Computed values

Formula & Space group & Case & Theory & Remark & Mean electron mass [m_e] & observed \\
\hline
InGa2AlO6 & Cm, #8 & -3% uniaxial strain along [100], other dimensions held & PBE & - & 0.25 & - \\
TiWO5 & Pmc21 & - & WC & - & 0.94 & - \\
Pb3SO6 & Cmcm, #63 & - & LDA & - & 0.73 & - \\
Sb3AsSe3 & R3m, #160 & -1.2% uniaxial strain along [1-100] & PBE+D3(BJ) & doubtful & 1.43 & - \\
BaLa3P3S & P-6m2 & - & PBE & - & 1.00 & - \\
WMo3SSe7 & - & nanosheet, +1% biaxial strain in its plane & WC & - & 0.42 & - \\
GeSi2O6 & C2, #5 & +1% biaxial strain in the (001) plane & PBEsol & - & 0.52 & - \\
LiNbO3-type zinc metastannate & R3c, #161 & - & PBEsol & - & 0.18 & - \\
Sr2ScNbO6 & P4/mmm, #123 & - & r²SCAN & doubtful & 0.46 & - \\
6H-silicon carbide & P6_3mc, #186 & +3.6% shear strain between [11-20] and [0001] & PBE & - & 0.50 & unstrained SiC (6H, P63mc): electron mass 0.69 m_e \\
sodium niobium oxide (NaNbO3) & R3m, #160 & - & PBEsol & - & 0.79 & - \\
ordered MgS0.5Se0.5 & P3m1, #156 & at 2 GPa & mBJ & - & 0.31 & - \\